{"compound": "Li2O", "space_group": "P42/mnm", "system": "(100) surface, 10.7 Å film", "method": "MACE-MPA-0 (machine-learned potential)", "surface energy [J/m2]": 0.86}
{"compound": "tetragonal Ni3Cu", "space_group": "P4/mmm", "system": "(110) slab, thickness t = 7.0 Å", "method": "r2SCAN meta-GGA", "surface energy [J/m2]": 2.39}
{"compound": "Cd3ZnS3Te", "space_group": "Cm", "system": "(010) surface, 6.2 Å film", "method": "PET-MAD-S 1.6 (machine-learned potential)", "surface energy [J/m2]": 0.33}
{"compound": "Rh4Ni", "space_group": "Immm", "system": "(001) surface, 6.6 Å film", "method": "r²SCAN+SOC", "remark": "doubtful: it includes the strain energy of another functional's geometry", "surface energy [J/m2]": 2.35}
{"compound": "monoclinic CoNi5", "space_group": "P2/m", "system": "(001) slab, thickness t = 18.0 Å", "method": "MACE-MPA-0 (machine-learned potential)", "surface energy [J/m2]": 2.13}
{"compound": "hexagonal tantalum disilicide", "system": "(11-20) slab, thickness t = 5.6 Å", "method": "PET-MAD-S 1.6 (machine-learned potential)", "surface energy [J/m2]": 2.36}
{"compound": "orthorhombic HfSnGe2O8", "space_group": "Imm2", "system": "(010) slab, thickness t = 9.9 Å", "method": "HSE06 hybrid DFT", "surface energy [J/m2]": 1.01}
{"compound": "Ti3VCo4", "space_group": "P4/mmm", "system": "(110) surface, 8.3 Å film", "method": "SevenNet-0 (machine-learned potential)", "surface energy [J/m2]": 1.34}
{"compound": "hexagonal ScAgGa", "space_group": "P-62m", "system": "(10-10) slab, thickness t = 12.8 Å", "method": "MACE-MPA-0 (machine-learned potential)", "surface energy [J/m2]": 1.17}
{"compound": "monoclinic Sc2AgGa2", "space_group": "C2/m", "system": "(010) slab, thickness t = 8.5 Å", "method": "GGA-PBEsol", "surface energy [J/m2]": 1.54}
{"compound": "BaIn2Te4", "space_group": "P4/nbm", "system": "(100) surface, 12.7 Å film", "method": "PET-OMat-S (machine-learned potential)", "surface energy [J/m2]": 0.14}
{"compound": "tetragonal CaNiSb2", "space_group": "P4/nmm", "system": "(100) slab, thickness t = 4.3 Å", "method": "GGA-PBEsol", "surface energy [J/m2]": 0.70}
{"compound": "trigonal K2PbSnAs2", "space_group": "P3m1", "system": "(11-20) slab, thickness t = 8.4 Å", "method": "HSE06 hybrid DFT", "surface energy [J/m2]": 0.38}
{"compound": "tetragonal Rb4OBr2", "space_group": "I4/mmm", "system": "(100) slab, thickness t = 13.5 Å", "method": "r²SCAN+D3(BJ)", "remark": "doubtful: it includes the strain energy of another functional's geometry", "surface energy [J/m2]": 0.23}
{"compound": "tetragonal RbSrCl2Br", "space_group": "P4/mbm", "system": "(101) slab, thickness t = 9.4 Å", "method": "r2SCAN meta-GGA", "surface energy [J/m2]": 0.29}
{"compound": "orthorhombic KFe2Se3", "space_group": "Cmcm", "system": "(110) slab, thickness t = 6.9 Å", "method": "PET-OMat-S (machine-learned potential)", "surface energy [J/m2]": 0.10}
{"compound": "hexagonal SrPt2Si", "space_group": "P6222", "system": "(11-20) slab, thickness t = 4.1 Å", "method": "r2SCAN meta-GGA", "surface energy [J/m2]": 1.24}
{"compound": "AuGa", "space_group": "P63/mmc", "system": "(11-20) surface, 3.8 Å film", "method": "r²SCAN+SOC", "remark": "doubtful: it includes the strain energy of another functional's geometry", "surface energy [J/m2]": 0.89}
{"compound": "pyrite-type rhodium dioxide", "system": "(110) slab, thickness t = 10.2 Å", "method": "SevenNet-l3i5 (machine-learned potential)", "surface energy [J/m2]": 1.50}
{"compound": "rhombohedral TaMoN", "space_group": "R3m", "system": "(11-20) slab, thickness t = 7.4 Å", "method": "r2SCAN meta-GGA", "surface energy [J/m2]": 2.85}
{"compound": "monoclinic CuAlSeTe", "space_group": "Cc", "system": "(010) slab, thickness t = 16.3 Å", "method": "GGA-PBEsol", "surface energy [J/m2]": 0.39}
{"compound": "CoSn4", "space_group": "P4/nbm", "system": "(101) surface, 8.3 Å film", "method": "GGA-PBEsol", "surface energy [J/m2]": 0.75}
{"compound": "tetragonal ordered AgIn0.5Ga0.5Te2", "space_group": "I-42m", "system": "(100) slab, thickness t = 6.3 Å", "method": "GGA-PBEsol", "surface energy [J/m2]": 0.44}
{"compound": "PbSn5Se6", "space_group": "C2/m", "system": "(010) surface, 6.3 Å film", "method": "GGA-PBEsol", "surface energy [J/m2]": 0.57}
{"compound": "Mo2GaC MAX phase", "space_group": "P63/mmc", "system": "(10-10) surface, 10.5 Å film", "method": "HISS", "remark": "doubtful: it includes the strain energy of another functional's geometry", "surface energy [J/m2]": 2.93}
{"compound": "tetragonal Mg2La3Ag", "space_group": "P4/mmm", "system": "(101) slab, thickness t = 11.0 Å", "method": "PET-OMAD-S (machine-learned potential)", "surface energy [J/m2]": 0.78}
{"compound": "monoclinic MgTl2Cl4", "space_group": "C2/m", "system": "(100) slab, thickness t = 11.6 Å", "method": "r2SCAN meta-GGA", "surface energy [J/m2]": 0.13}
{"compound": "monoclinic Cu2ZrSSeTe", "space_group": "C2/m", "system": "(001) slab, thickness t = 7.0 Å", "method": "GGA-PBEsol", "surface energy [J/m2]": 0.42}
{"compound": "Co2PdSi2", "space_group": "P4/mbm", "system": "(100) surface, 6.6 Å film", "method": "PET-OMat-S (machine-learned potential)", "surface energy [J/m2]": 2.05}
{"compound": "orthorhombic AlSiP3", "space_group": "Pnma", "system": "(001) slab, thickness t = 12.1 Å", "method": "r2SCAN meta-GGA", "surface energy [J/m2]": 0.75}
{"compound": "iron metagermanate clinopyroxene", "space_group": "C2/c", "system": "(001) slab, thickness t = 5.0 Å", "method": "GGA-PBEsol", "surface energy [J/m2]": 0.87}
{"compound": "Sc4NbCo5", "space_group": "P4/mmm", "system": "(101) surface, 12.1 Å film", "method": "GGA-PBEsol", "surface energy [J/m2]": 2.38}